1. SrMn2Sb2 (P-3m1), tellurium replacing antimony (Te_Sb), 1-in-12 replacement: HSE (remark: doubtful) net spin moment of the cell 0.500 μB, largest spin moment on one atom 4.429 μB
2. Y4ScCu5 (P4/mmm): GGA-PBEsol density of states within about 0.2 eV of the Fermi level 0.614 states/eV per atom, shear modulus (Hill average) 39.68 GPa, Young's modulus (Hill average) 102.4 GPa, elastic constant C11 130.9 GPa, elastic constant C12 51.78 GPa, elastic constant C13 59.91 GPa